DFT results

monoclinic Sn$_2$MoHfS$_8$ (space group C2/m, #12), 2 GPa
functional: r2SCAN meta-GGA
maximum first-shell bond length around hafnium: 2.545 angstrom
change in cell volume: -4.477 %